Calculations on In2O3 (cubic, Ia-3) with a substitutional Se content of 9.5×10²⁰/cm³ (3.12% of In lattice sites) (charge-neutral periodic doping, site bonded to 6 oxygen atoms, cell fixed to the undoped r2SCAN lattice, dopant site symmetry 1, no spin-orbit interaction) with HSE06 on r²SCAN geometries (remark: not checked against measurements; another form is close in energy, and other methods may prefer it) yield a shift on doping of the lowest level into which the conduction band edge splits of -2.200 eV, a spectral weight of the lowest level into which the conduction band edge splits of 10 %, a shift on doping of the second-lowest level into which the conduction band edge splits of 0.057 eV and a spectral weight of the second-lowest level into which the conduction band edge splits of 85 %.
With TASK on r²SCAN geometries, we obtain for InAlP2 (P-4m2) with O replacing 3.12% of the P atoms, i.e. 6.8×10²⁰ O atoms per cm³ (ordered alloy, neutral dopants in a periodic supercell, undoped r2SCAN lattice parameters, without SOC) (remark: not checked against measurements) a shift on doping of the lowest level into which the conduction band edge splits (minority spin) of 0.051 eV, a spectral weight of the lowest level into which the conduction band edge splits (minority spin) of 49 %, a shift on doping of the second-lowest level into which the conduction band edge splits (minority spin) of 0.163 eV and a spectral weight of the second-lowest level into which the conduction band edge splits (minority spin) of 38 %.